Relaxed structures from a DFT study of SiCl3OC(CH3)(CHC(CH3)(O)) adsorbed on Ni/Si-terminated NiSi(010) (axes b < a < c)

They can include metastable forms and reference structures, such as a clean host or a free molecule. Learned potentials proposed many of the starting structures, and made any amorphous part.

A slab (C5Cl3H7Ni60O2Si61), relaxed in rev-vdW-DF2 with the first 48 atoms held:
138
Lattice="15.2252 0 0 -4.7476 11.3801 0 0 0 25" pbc="T T F"
Ni 6.304 1.151 6
Ni 13.917 1.151 6
Ni 0.941 2.584 6
Ni 8.554 2.584 6
Si 3.21 2.788 6
Si 10.822 2.788 6
Si -1.292 3.429 6
Si 6.32 3.429 6
Ni 2.184 4.944 6
Ni 9.797 4.944 6
Ni 4.434 6.378 6
Ni 12.046 6.378 6
Si -0.91 6.582 6
Si 6.702 6.582 6
Si 2.2 7.222 6
Si 9.813 7.222 6
Ni -1.936 8.738 6
Ni 5.677 8.738 6
Ni 0.314 10.171 6
Ni 7.926 10.171 6
Si 2.582 10.375 6
Si 10.195 10.375 6
Si -1.92 11.015 6
Si 5.693 11.015 6
Si 4.785 0.365 7.682
Si 12.397 0.365 7.682
Si 0.283 1.005 7.682
Si 7.895 1.005 7.682
Ni 2.552 1.209 7.682
Ni 10.164 1.209 7.682
Ni 4.801 2.643 7.682
Ni 12.414 2.643 7.682
Si 0.665 4.158 7.682
Si 8.277 4.158 7.682
Si 3.775 4.798 7.682
Si 11.388 4.798 7.682
Ni -1.569 5.003 7.682
Ni 6.044 5.003 7.682
Ni 0.681 6.436 7.682
Ni 8.294 6.436 7.682
Si 4.157 7.952 7.682
Si 11.77 7.952 7.682
Si -0.345 8.592 7.682
Si 7.268 8.592 7.682
Ni 1.924 8.796 7.682
Ni 9.537 8.796 7.682
Ni -3.439 10.229 7.682
Ni 4.174 10.229 7.682
Si 10.703 2.91 9.212
Si -1.174 3.33 9.225
Si -1.026 6.683 9.224
Si 2.311 7.108 9.213
Si 2.453 10.482 9.202
Si 5.825 10.888 9.2
Ni 13.976 1.067 9.386
Ni 6.214 1.203 9.392
Ni 1.003 2.518 9.379
Ni 8.454 2.638 9.389
Si 6.234 3.485 9.438
Ni 2.236 4.851 9.374
Ni 9.715 4.991 9.393
Ni 4.483 6.3 9.38
Ni 11.952 6.422 9.392
Si 6.755 6.499 9.418
Si 9.738 7.27 9.416
Ni 5.741 8.634 9.393
Ni -2.015 8.785 9.379
Ni 7.988 10.088 9.403
Ni 0.213 10.215 9.367
Si 10.256 10.301 9.425
Si -2.004 11.071 9.434
Si 3.288 2.709 9.455
Ni 10.182 1.188 10.62
Ni 4.158 10.236 10.633
Ni 12.395 2.663 10.672
Ni -1.562 4.987 10.693
Ni 0.664 6.451 10.684
Ni 1.933 8.781 10.66
Si 12.314 0.408 10.928
Si 7.941 0.915 10.899
Si 0.596 4.194 10.941
Si 4.083 7.984 10.916
Si -0.31 8.527 10.936
Si 11.408 4.724 10.969
Si 4.849 0.347 11.186
Si 0.277 1.112 11.194
Si 8.31 4.121 11.213
Si 3.771 4.862 11.185
Ni 6.073 4.959 11.239
Ni 8.249 6.427 11.204
Si 11.869 7.953 11.197
Si 7.228 8.593 11.227
Ni 9.546 8.732 11.228
Ni -3.494 10.247 11.243
Ni 2.579 1.154 11.263
Ni 4.755 2.662 11.318
Ni 13.594 1.414 12.531
Ni 8.839 2.234 12.492
Ni 1.891 5.203 12.537
Ni 12.324 6.092 12.55
Ni 5.338 8.978 12.516
Ni 0.601 9.885 12.533
Ni 6.534 0.854 12.596
Si 11.145 2.607 12.624
Ni 0.663 2.789 12.649
Si -1.474 3.752 12.648
Si -0.567 6.423 12.646
Ni 4.186 6.566 12.598
Si 10.108 6.883 12.582
Si 2.048 7.541 12.62
Si 2.935 10.18 12.623
Ni 7.602 10.349 12.606
Si 9.819 10.649 12.562
Si 5.459 11.325 12.586
Si 2.892 3.059 12.695
Ni 9.96 4.653 12.672
Ni -1.707 8.467 12.65
Si -1.626 10.705 12.681
Si 6.574 3.124 12.752
Si 6.466 6.771 12.79
O 6.47 3.837 14.293
C 7.217 6.684 14.64
O 8.149 7.816 14.726
H 8.545 2.239 14.982
C 7.611 4.178 14.982
C 8.001 5.469 15.055
H 5.507 7.849 15.34
H 5.292 6.079 15.41
Cl 10.598 9.296 15.481
C 6.013 6.897 15.567
C 8.29 3.052 15.689
H 8.891 5.676 15.654
Si 8.668 8.764 15.932
Cl 7.532 10.458 16.059
H 9.208 3.385 16.19
H 7.603 2.621 16.436
H 6.315 6.881 16.625
Cl 8.7 7.851 17.765

A slab (C5Cl3H7Ni60O2Si61), relaxed in rev-vdW-DF2 with the first 48 atoms held:
138
Lattice="15.2252 0 0 -4.7476 11.3801 0 0 0 25" pbc="T T F"
Ni 6.304 1.151 6
Ni 13.917 1.151 6
Ni 0.941 2.584 6
Ni 8.554 2.584 6
Si 3.21 2.788 6
Si 10.822 2.788 6
Si -1.292 3.429 6
Si 6.32 3.429 6
Ni 2.184 4.944 6
Ni 9.797 4.944 6
Ni 4.434 6.378 6
Ni 12.046 6.378 6
Si -0.91 6.582 6
Si 6.702 6.582 6
Si 2.2 7.222 6
Si 9.813 7.222 6
Ni -1.936 8.738 6
Ni 5.677 8.738 6
Ni 0.314 10.171 6
Ni 7.926 10.171 6
Si 2.582 10.375 6
Si 10.195 10.375 6
Si -1.92 11.015 6
Si 5.693 11.015 6
Si 4.785 0.365 7.682
Si 12.397 0.365 7.682
Si 0.283 1.005 7.682
Si 7.895 1.005 7.682
Ni 2.552 1.209 7.682
Ni 10.164 1.209 7.682
Ni 4.801 2.643 7.682
Ni 12.414 2.643 7.682
Si 0.665 4.158 7.682
Si 8.277 4.158 7.682
Si 3.775 4.798 7.682
Si 11.388 4.798 7.682
Ni -1.569 5.003 7.682
Ni 6.044 5.003 7.682
Ni 0.681 6.436 7.682
Ni 8.294 6.436 7.682
Si 4.157 7.952 7.682
Si 11.77 7.952 7.682
Si -0.345 8.592 7.682
Si 7.268 8.592 7.682
Ni 1.924 8.796 7.682
Ni 9.537 8.796 7.682
Ni -3.439 10.229 7.682
Ni 4.174 10.229 7.682
Si 3.177 2.812 9.33
Si 6.333 3.392 9.323
Ni 4.41 6.379 9.35
Ni 12.069 6.351 9.336
Si 6.664 6.61 9.31
Si 9.853 7.169 9.303
Ni 7.895 10.173 9.343
Si 10.156 10.403 9.306
Si -1.889 10.979 9.326
Ni 6.315 1.126 9.363
Ni 13.89 1.165 9.367
Ni 0.911 2.6 9.404
Ni 8.562 2.559 9.368
Si 10.827 2.766 9.374
Si -1.309 3.443 9.371
Ni 9.809 4.904 9.401
Ni 2.161 4.95 9.361
Si -0.889 6.57 9.362
Si 2.195 7.225 9.361
Ni -1.921 8.695 9.407
Ni 5.648 8.748 9.355
Ni 0.334 10.159 9.351
Si 2.601 10.361 9.372
Si 5.668 11.03 9.38
Ni 6.042 4.994 10.936
Ni 8.269 6.449 10.93
Ni 9.537 8.77 10.899
Ni -3.458 10.209 10.923
Si 4.772 0.385 11.021
Si 0.315 0.941 10.992
Ni 2.562 1.195 10.969
Ni 4.775 2.656 10.974
Si 8.214 4.167 11.01
Si 3.785 4.792 11.018
Si 11.706 7.891 11.045
Si 7.274 8.565 10.999
Si 12.405 0.363 11.057
Si 7.913 1.02 11.08
Ni 10.189 1.172 11.14
Ni 12.385 2.662 11.08
Si 0.641 4.199 11.096
Si 11.442 4.895 11.102
Ni -1.541 5.017 11.08
Ni 0.689 6.462 11.082
Si 4.189 7.947 11.076
Si -0.281 8.614 11.057
Ni 1.971 8.778 11.075
Ni 4.155 10.235 11.095
Ni -2.007 8.755 12.435
Ni 13.961 1.035 12.527
Ni 0.884 2.523 12.52
Ni 9.697 5.003 12.495
Ni 7.989 10.075 12.545
Ni 6.248 1.188 12.563
Ni 8.463 2.63 12.611
Si 3.158 2.816 12.632
Si 10.701 2.951 12.584
Ni 2.205 4.883 12.585
Ni 4.49 6.297 12.581
Si -0.983 6.694 12.638
Ni 5.728 8.628 12.603
Ni 0.242 10.194 12.589
Si -1.91 11.007 12.643
Si -1.332 3.327 12.71
Si 6.308 3.479 12.677
Si 6.758 6.571 12.675
Si 2.355 7.13 12.675
Si 9.783 7.286 12.656
Si 10.248 10.36 12.662
Si 2.478 10.486 12.682
Si 5.839 10.864 12.665
Ni 11.952 6.406 12.829
O -0.734 6.266 14.275
O 11.689 2.861 14.409
C 12.95 3.817 14.41
C 12.356 5.188 14.575
C -2.087 6.341 14.668
H 11.409 5.218 15.12
H -2.067 8.445 15.143
Cl 9.107 1.569 15.296
H -0.994 2.403 15.466
H -0.471 4.101 15.474
C -1.349 3.44 15.559
C -2.411 7.492 15.573
Si 10.996 2.178 15.776
H 11.736 7.556 15.773
Cl 12.083 0.578 16.389
H -1.877 7.343 16.529
H 13.432 3.602 16.552
Cl 10.817 3.536 17.29

A slab (C5Cl3H7Ni60O2Si61), relaxed in rev-vdW-DF2 with the first 48 atoms held:
138
Lattice="15.2252 0 0 -4.7476 11.3801 0 0 0 25" pbc="T T F"
Ni 6.304 1.151 6
Ni 13.917 1.151 6
Ni 0.941 2.584 6
Ni 8.554 2.584 6
Si 3.21 2.788 6
Si 10.822 2.788 6
Si -1.292 3.429 6
Si 6.32 3.429 6
Ni 2.184 4.944 6
Ni 9.797 4.944 6
Ni 4.434 6.378 6
Ni 12.046 6.378 6
Si -0.91 6.582 6
Si 6.702 6.582 6
Si 2.2 7.222 6
Si 9.813 7.222 6
Ni -1.936 8.738 6
Ni 5.677 8.738 6
Ni 0.314 10.171 6
Ni 7.926 10.171 6
Si 2.582 10.375 6
Si 10.195 10.375 6
Si -1.92 11.015 6
Si 5.693 11.015 6
Si 4.785 0.365 7.682
Si 12.397 0.365 7.682
Si 0.283 1.005 7.682
Si 7.895 1.005 7.682
Ni 2.552 1.209 7.682
Ni 10.164 1.209 7.682
Ni 4.801 2.643 7.682
Ni 12.414 2.643 7.682
Si 0.665 4.158 7.682
Si 8.277 4.158 7.682
Si 3.775 4.798 7.682
Si 11.388 4.798 7.682
Ni -1.569 5.003 7.682
Ni 6.044 5.003 7.682
Ni 0.681 6.436 7.682
Ni 8.294 6.436 7.682
Si 4.157 7.952 7.682
Si 11.77 7.952 7.682
Si -0.345 8.592 7.682
Si 7.268 8.592 7.682
Ni 1.924 8.796 7.682
Ni 9.537 8.796 7.682
Ni -3.439 10.229 7.682
Ni 4.174 10.229 7.682
Si 3.083 2.905 9.21
Si 6.443 3.31 9.208
Si 6.569 6.703 9.198
Si 9.941 7.099 9.205
Si 10.07 10.485 9.206
Si -1.794 10.896 9.206
Ni 6.363 1.054 9.381
Ni 13.832 1.198 9.395
Ni 8.616 2.504 9.389
Ni 0.838 2.638 9.4
Si -1.377 3.475 9.422
Ni 9.86 4.839 9.393
Ni 2.094 4.993 9.395
Ni 12.104 6.296 9.395
Ni 4.331 6.427 9.367
Si -0.849 6.497 9.426
Si 2.112 7.274 9.434
Ni -1.876 8.637 9.384
Ni 5.586 8.798 9.387
Ni 0.377 10.094 9.383
Ni 7.826 10.22 9.372
Si 2.65 10.292 9.435
Si 10.894 2.698 9.451
Si 5.605 11.088 9.457
Ni 2.575 1.191 10.642
Ni 6.05 4.991 10.636
Ni 8.266 6.455 10.626
Ni 9.545 8.773 10.642
Ni -3.452 10.23 10.642
Ni 4.783 2.659 10.651
Si 4.709 0.403 10.928
Si 0.34 0.92 10.914
Si 8.197 4.199 10.915
Si 3.815 4.734 10.928
Si 11.681 7.974 10.939
Si 7.304 8.517 10.92
Si 12.465 0.353 11.194
Si 7.887 1.089 11.206
Si 0.695 4.121 11.23
Si 11.348 4.813 11.218
Ni -1.564 4.94 11.216
Si 4.241 7.919 11.202
Si -0.356 8.698 11.197
Ni 10.193 1.159 11.319
Ni 12.384 2.657 11.276
Ni 0.619 6.437 11.253
Ni 1.946 8.723 11.263
Ni 4.106 10.233 11.265
Ni 5.979 1.429 12.527
Ni 1.224 2.249 12.526
Ni 9.437 5.215 12.506
Si -1.3 6.871 12.546
Ni -2.279 9.018 12.53
Ni 8.223 9.861 12.521
Ni 14.152 0.85 12.602
Si 3.551 2.612 12.621
Ni 8.269 2.801 12.615
Si 6.125 3.771 12.613
Ni 2.394 4.65 12.617
Ni 4.739 6.054 12.55
Si 7.069 6.384 12.626
Ni 11.721 6.536 12.638
Si 9.596 7.546 12.614
Ni 5.911 8.432 12.635
Si 10.55 10.182 12.622
Ni -0.003 10.39 12.647
Si 2.222 10.649 12.64
Si 5.988 10.67 12.648
Si -2.139 11.366 12.633
Si 2.502 6.882 12.666
Si 10.555 3.03 12.786
Si -1.04 3.119 12.773
O -1.206 3.69 14.345
H 12.717 1.618 14.718
C 11.068 3.03 14.695
H 11.121 0.863 14.909
C 13.145 4.511 14.999
H -0.71 6.176 15.033
C 11.818 4.266 15.101
C 11.725 1.743 15.176
O 9.72 3.171 15.272
H 11.221 5.002 15.643
C -1.386 5.627 15.713
Cl 8.462 0.444 15.888
H -2.098 6.333 16.156
H 11.863 1.765 16.269
Si 8.829 2.404 16.382
Cl 7.054 3.399 16.442
H -0.751 5.206 16.509
Cl 9.696 2.439 18.236
